## rutile SnO$_{2}$ [P4$_{2}$/mnm, #136], Ir substituting for Sn (Ir$_{\mathrm{Sn}}$), charge +2, spin 1/2, about D2h symmetry
HSE06 results
total spin population on the Ir atoms: 0.57 electrons
total spin population on the O atoms: 0.43 electrons
total spin population on the Sn atoms: 0.00 electrons